| formula | symmetry | functional | result |
|---|---|---|---|
| FrAu₃S₂ | P3̄m1, No. 164 | r2SCAN+rVV10 | mean Bader basin volume (Fr) 40.2 Å³; mean Bader basin volume (Au) 27.7 Å³; mean Bader basin volume (S) 23.9 Å³ |
| Pa₅Zr | C2/m, No. 12 | r²SCAN | mean Bader basin volume (Pa) 25.2 Å³; mean Bader basin volume (Zr) 19.2 Å³ |
| IrBiAs | P2₁/c, No. 14 | r²SCAN | mean Bader basin volume (Ir) 20.2 Å³; mean Bader basin volume (Bi) 24.1 Å³; mean Bader basin volume (As) 19.2 Å³ |
| Zn₃MnS₄ | P3m1, No. 156 | r²SCAN | mean Bader basin volume (Zn) 13.2 Å³; mean Bader basin volume (Mn) 13.7 Å³; mean Bader basin volume (S) 26.8 Å³ |
| Rb₃(CO₃)F | R3̄c, No. 167 | r²SCAN | mean Bader basin volume (Rb) 25.5 Å³; mean Bader basin volume (C) 3.9 Å³; mean Bader basin volume (O) 17.8 Å³; mean Bader basin volume (F) 16.1 Å³ |
| AgPdTe | F4̄3m, No. 216 | r²SCAN | mean Bader basin volume (Ag) 19.3 Å³; mean Bader basin volume (Pd) 18.0 Å³; mean Bader basin volume (Te) 27.4 Å³ |
| Ti₂IrB₂ | P4/mbm, No. 127 | r²SCAN | mean Bader basin volume (Ti) 8.5 Å³; mean Bader basin volume (Ir) 18.5 Å³; mean Bader basin volume (B) 9.9 Å³ |
| Ba2AgO | P21/c | r2SCAN+rVV10 | mean Bader basin volume (Ba) 29.6 Å³; mean Bader basin volume (Ag) 42.3 Å³; mean Bader basin volume (O) 17.8 Å³ |
| SrIrPdIn₂ | P4/nmm, No. 129 | r²SCAN | mean Bader basin volume (Sr) 19.4 Å³; mean Bader basin volume (Ir) 29.9 Å³; mean Bader basin volume (Pd) 23.9 Å³; mean Bader basin volume (In) 20.7 Å³ |
| YIr₃B₄ | P6₃/m, No. 176 | r²SCAN | mean Bader basin volume (Y) 11.7 Å³; mean Bader basin volume (Ir) 16.6 Å³; mean Bader basin volume (B) 7.3 Å³ |
| BaZnSi₃O₈ | P1̄, No. 2 | r²SCAN | mean Bader basin volume (Ba) 25.8 Å³; mean Bader basin volume (Zn) 11.4 Å³; mean Bader basin volume (Si) 2.8 Å³; mean Bader basin volume (O) 17.8 Å³ |
| AgCuCdSnSe₄ | I4̄, No. 82 | r2SCAN+rVV10 | mean Bader basin volume (Ag) 23.4 Å³; mean Bader basin volume (Cu) 15.6 Å³; mean Bader basin volume (Cd) 21.8 Å³; mean Bader basin volume (Sn) 22.1 Å³; mean Bader basin volume (Se) 30.9 Å³ |
| Ba2CaIn2As4 | C2/m | r2SCAN+rVV10 | mean Bader basin volume (Ba) 28.6 Å³; mean Bader basin volume (Ca) 14.4 Å³; mean Bader basin volume (In) 21.8 Å³; mean Bader basin volume (As) 35.8 Å³ |
| LiPb₂BrCl₄ | C2/m, No. 12 | r2SCAN+rVV10 | mean Bader basin volume (Li) 3.9 Å³; mean Bader basin volume (Pb) 22.9 Å³; mean Bader basin volume (Br) 31.8 Å³; mean Bader basin volume (Cl) 29.2 Å³ |
| Fr₃ZnH₅ | I4/mcm, No. 140 | r²SCAN | mean Bader basin volume (Fr) 43.3 Å³; mean Bader basin volume (Zn) 17.3 Å³; mean Bader basin volume (H) 14.7 Å³ |
| Ca₂B₅ | C2/c, No. 15 | r²SCAN | mean Bader basin volume (Ca) 14.4 Å³; mean Bader basin volume (B) 12.6 Å³ |
| LiAcZr₂N₄ | Cmcm, No. 63 | r²SCAN | mean Bader basin volume (Li) 2.5 Å³; mean Bader basin volume (Ac) 20.6 Å³; mean Bader basin volume (Zr) 11.1 Å³; mean Bader basin volume (N) 14.8 Å³ |
| AmZrO₃ | Pnma, No. 62 | r²SCAN | mean Bader basin volume (Am) 19.5 Å³; mean Bader basin volume (Zr) 10.1 Å³; mean Bader basin volume (O) 13.1 Å³ |
| (O₂)Mn₂F₉ | C2/c, No. 15 | r2SCAN+U+rVV10 | mean Bader basin volume (Mn) 6.3 Å³; mean Bader basin volume (O) 10.7 Å³; mean Bader basin volume (F) 13.5 Å³ |
| MnCoRh₂ | P4/mmm, No. 123 | r²SCAN | mean Bader basin volume (Mn) 10.1 Å³; mean Bader basin volume (Co) 10.9 Å³; mean Bader basin volume (Rh) 16.6 Å³ |
| La₂Fe₂S₅ | Cmc2₁, No. 36 | r²SCAN | mean Bader basin volume (La) 20.2 Å³; mean Bader basin volume (Fe) 11.2 Å³; mean Bader basin volume (S) 24.7 Å³ |
| SrMgZrPt2 | I-4m2 | r²SCAN | mean Bader basin volume (Sr) 19.2 Å³; mean Bader basin volume (Mg) 6.5 Å³; mean Bader basin volume (Zr) 16.8 Å³; mean Bader basin volume (Pt) 35.5 Å³ |
| ThTc₄Ge₂ | Cmmm, No. 65 | r²SCAN | mean Bader basin volume (Th) 22.2 Å³; mean Bader basin volume (Tc) 15.9 Å³; mean Bader basin volume (Ge) 18.1 Å³ |
| TmMo6Se8 | R-3 | r²SCAN | mean Bader basin volume (Tm) 16.2 Å³; mean Bader basin volume (Mo) 14.1 Å³; mean Bader basin volume (Se) 25.6 Å³ |